* In4NP2As (space group Pm), -3% isotropic strain within the (100) plane: SG4 E_strain 19.71 meV atom⁻¹, ⟨σ∥⟩ (tension positive) -4.648 GPa
* CoPd5 intermetallic (space group Cmmm): LDA (VWN) total magnetic moment per atom 0.62 μ_B/atom
* RuP4 (ruthenium phosphide) (space group C222_1): HSE E_form -0.58 eV per atom
* alpha-oxygen (O), starting from the C2/c structure: DD-r²SCANH maximum site-projected spin moment 0.869 μB
* C6H12N2PdS4 (space group P-1), P = 4.5 GPa: EV93 hole effective mass (harmonic mean over directions) 2.352 m0
* Cs2InBr5 (cesium indium bromide) (space group P4/mmm): PET-OMat-S (machine-learned potential) elastic constant C44 2.13 GPa, ν_VRH 0.308, polycrystalline P-wave velocity 1.917 km s⁻¹, polycrystalline shear wave velocity 1.010 km s⁻¹, Debye temperature from elastic constants 95.23 K
* Fe8RuNi intermetallic (space group P3m1): r²SCAN V/N 12.2 Å3/atom
* U2Fe3Si (uranium iron silicide) (space group P6_3/mmc): PBEsol+SOC DOS within ~0.4 eV of EF 1.569 states/eV per atom